DFT results

Compound, Space group, Functional, Calculated smallest valence-to-conduction band separation at the same k-point [eV], Calculated band gap with SOC [eV]
NaMg₃(HPO₄)₂(PO₄), "C2/c, no. 15", HSE06, 7.43, 7.43